Within PBEsol ΔSCF on r²SCAN+rVV10 geometries, an O atom (bonded to C, and to Hf of the surface) of intact adsorbed HCOOH on fluorinated monoclinic HfO2(001) surface with 7.6 bridging F atoms per nm² (adsorption density 0.95 nm⁻²) (remark: its lab check passed, but had no case like this; one of several forms of this termination; the surface is metastable, as it has a lower form) is found to have a core-level O 1s binding energy (from the vacuum level of the adsorbate-free surface, calibrated to one measured line) of 538.68 eV and a core-level O 1s binding-energy shift (relative to the substrate's own line) of 2.16 eV. Within PBEsol ΔSCF on r²SCAN+rVV10 geometries, a surface O atom (bonded to Si, and to Mo of the adsorbate; 0.4 Å below the adsorbate-free surface's top heavy atom) beside the adsorbed product of the step O-Mo(NMe2)3* + H2O → O-Mo(NMe2)2(OH)* + HNMe2 (earlier: Mo(NMe2)4 binds at O-H and loses NMe2 as HNMe2) on α-cristobalite SiO2(101) surface with 4.9 single silanol groups per nm² (adsorption density 0.61 nm⁻²) (remark: its lab check passed, but had no case like this; not fully relaxed in its magnetic state; the product may have lower forms) is found to have a core-level O 1s binding energy (from the vacuum level of the adsorbate-free surface, calibrated to one measured line) of 536.68 eV and a core-level O 1s binding-energy shift (relative to the substrate's own line) of -1.26 eV.